Simulation summary

When the protolytic elimination of CH4 from Si(CH3)3(OCH3) + CH3OH to form Si(CH3)2(OCH3)2 in the gas phase is calculated with PW6B95-D3(BJ)//ωB97X-D3(BJ), the enthalpy of reaction at 298 K is -120.9 kJ mol⁻¹.
When the loss of one H atom from adsorbed N2H4 to the Ir(211) surface, leaving NH2NH* and H*, at a CH2CHCH2 precoverage of 1.8 per nm² (1.09 nm² cell) is calculated with optB88-vdW//rev-vdW-DF2 (remark: the same calculation in rev-vdW-DF2 missed its lab check on clean surfaces' barriers), the ETS − EIS, with the adsorbed reactant as initial state is 0.59 eV, the reverse barrier referenced to the products adsorbed separately is 1.29 eV and the change in transition-state energy from the clean surface, with both energies relative to the gas is 0.37 eV.
When a substitutional Cr impurity at the Hf site in HZO [Pc] (polar orthorhombic phase, Hf and Zr in alternate (001) planes, charge +1, spin 1/2, about C1 symmetry, nucleus: Zr with 7 O at 2.03 to 2.30 Å, 3.33 Å from the atom with the most spin) is calculated with HSE06 hybrid DFT (remark: hardly checked against measurements for such a metal; may be spin-contaminated; the isotropic part is numerically unsure by about 3 MHz; the isotropic part lacks core polarization), the ⁹¹Zr hyperfine interaction tensor eigenvalue closest to zero is -11.2 MHz, the intermediate-magnitude principal value of the ⁹¹Zr hyperfine tensor is -11.8 MHz and the ⁹¹Zr hyperfine interaction tensor eigenvalue of greatest magnitude is -15.5 MHz.
We ran r2SCAN meta-GGA on a Ga vacancy near the SiO2/Al0.25Ga0.75N interface, polar faces (5.8 Å into the Al0.25Ga0.75N from interface 1, the metal face, (0001), of Al0.25Ga0.75N against SiO2, at a site bonded to 4 N, Fermi level at the VBM of Al0.25Ga0.75N, against α-Ga) (remark: one site in one model; not converged with the cell's size; an unsure charge correction; not checked against measurements) and found that its E_form(q = -2) is 9.92 eV and its E_form(q = -3) is 11.73 eV.
We ran harmonic transition-state theory on RPBE//rev-vdW-DF2 on H2* → 2 H* on EtCp-precovered Mo(110) (2.3 EtCp/nm²) (1.75 nm² cell) (remark: the saddle has no imaginary mode on a rigid slab; the saddle is mainly another motion than the bond's breaking) and found that its log10 of the reverse rate coefficient in s⁻¹ per surface site at 300 °C, for unit coverages of the reacting species is 3.5 and its common logarithm of the reaction probability per surface collision from the gas phase at 300 °C, layer blocking not included is -4.9.
When N2O adsorbed on Ru(0001) with an O precoverage of 9.8 nm⁻² (1.02 nm² cell) is calculated with rev-vdW-DF2 (remark: this method missed its lab check on clean surfaces; an adsorbed state may be short-lived), the change in adsorption energy relative to the clean surface (positive = weaker binding) is 0.53 eV.
When the etch step (*O)3SiF + HF(g) + NH3(g) → (*O)2SiF2 + *OH + NH3(g) (HF breaking the Si-O back bond, with NH3 as the proton's relay) on amorphous SiO2 with a free OH density of 1.4 nm⁻² (at the Si that starts bonded to F at 1.58, O at 1.63, O at 1.63 and O at 1.65 Å, whose 1.65 Å bond breaks, 1.45 nm² cell) is calculated with HSE06-D3(BJ)//r2SCAN+rVV10 with a ωB97M-V cluster correction (remark: r2SCAN+rVV10 missed its lab check on barriers; a barrierless path may exist; a higher saddle may lie on the way; one patch of a glass that a learned potential made; one site of one small amorphous model; the saddle covers only a later part of the step; the saddle covers only part of the step; the surface is metastable, as it has a lower form), the reverse activation barrier with respect to the adsorbed final state is 1.27 eV.
We ran TASK on interstitial oxygen near the interface between amorphous Al2O3 and the underlying amorphous SiO2 (2.6 Å into the amorphous Al2O3 from interface 1, bonded to 1 Al + 1 Si at charge +1, bonded to 1 Al + 1 Si at charge -2) (remark: one site in one model; includes a wider rearrangement of the stack; the defect moves or rebonds away from this site; not converged with the cell's size; an unsure charge correction; its depth differs with its charge; the same calculation in HSE06 missed its lab check) and found that its effective U for charge state -1 is 0.40 eV.
We ran PBEsol on HSE06 geometries on a substitutional N impurity at the O site adjacent to an interstitial H atom in hexagonal lanthanum(III) oxide (charge +1, spin 1/2, on the O site with 6 La at a mean 2.73 Å, about C1 symmetry, nucleus: La with 6 O at 2.31 to 2.79 Å and 1 N at 2.80 Å, 2.8 Å from the atom with the most spin) (remark: this charge is never the stable one; another electronic state than HSE06's; the isotropic part lacks core polarization) and found that its isotropic HFCC for lanthanum-139 is -7.01 MHz and its axial component T of the ¹³⁹La A-tensor (A∥ = a_iso + 2T) is 8.75 MHz.
When a substitutional As impurity at the O site in bixbyite indium sesquioxide [Ia-3] (net spin 0 μB at charge +3 and 1 μB at charge +2, in a metastable form at charge +3) is calculated with r2SCAN meta-GGA (remark: it has rearranged away from the named sites; a lower electronic state was found; one charge is never the lowest (negative U); one vibration describes it poorly; the host also self-traps holes; such barriers missed their lab check, and real ones can be far lower), the hole capture barrier Eb (classical, CCD, initial charge state q = +2) is 0.21 eV.
When a cluster of 4 Mg atoms on the clean β-Si3N4(0001) surface (lowest form found, unreacted with the surface) is calculated with r2SCAN+rVV10 (remark: this method missed its lab check; an atom lies within the surface; the intact adatom is only metastable; the surface is metastable, as it has a lower form), the ΔE for detaching one adatom to infinite separation on the surface is -0.14 eV.
When the reaction As-Se + H2 → As-H + H-Se of one molecule with one As-Se bond in non-crystalline As2Se3 (at one 2.52 Å bond picked for a low product, with the attacked As bonded to 3 Se, and the leaving Se to 2 As at an angle of 87° to the bond) is calculated with PBE0-D3(BJ) on r2SCAN+rVV10 geometries (remark: not checked against measurements; a learned potential made the glass), the ΔE(free molecule + empty glass → pre-reaction complex) is -0.03 eV.
When an interstitial N atom in the subsurface layers of the Ni/Si-terminated NiSi(010) slab (axes b < a < c, the most weakly bound atom of an adsorbed layer of 5.2 N atoms/nm² (3 per cell), with the others left on the surface, most stable site 2.15 to 4.3 Å deep) is calculated with BEEF-vdW on rescaled rev-vdW-DF2 geometries (remark: the same calculation in rev-vdW-DF2 missed its lab check on pure metals), the E_rel with respect to N_ads is 2.63 eV.
We ran ωB97M-V/C-PCM//B3LYP-D4 on the wet-etch step in which aqueous NH2O⁻ breaks the Si-H bond in silicon native oxide (modeled as the cluster Si(OSiH3)2(SiH3)-H) (3 further explicit waters, etchant at 1 mol/L, associative path) (remark: this method missed its lab check) and found that its relative Gibbs energy of the pre-reactive complex (25 °C, separated reactants as zero) is 27.6 kJ mol⁻¹, its relative Gibbs energy of the intermediate adduct (25 °C, separated reactants taken as zero) is -25.5 kJ mol⁻¹, its ΔG_TS2 (Si-H breaking + H transfer, T = 25 °C, relative to the free reactants) is 27.0 kJ mol⁻¹ and its relative Gibbs energy of the post-reaction complex (25 °C, separated reactants as zero) is -110.6 kJ mol⁻¹.
We ran optB86b-vdW on r2SCAN geometries on Bi on Ti's site in Ti2CN [I41/amd] (an ordered alloy) (remark: not checked against measurements) and found that its dissolution energy of Bi with elemental bulk Bi and Ti as reference states is 9.28 eV.
We ran r2SCAN meta-GGA on an O vacancy with added H near the interface of SiO2 on the polar faces of GaN (1.2 Å into the amorphous SiO2 from interface 1, the Ga face, (0001), of GaN against SiO2) (remark: one site in one model; the passivant doesn't stay bonded at the defect; includes a wider rearrangement of the stack; not checked against measurements) and found that its binding energy (BE) relative to gas-phase atomic H (EF − E_VBM = 0 in GaN, positive means bound) is 3.55 eV.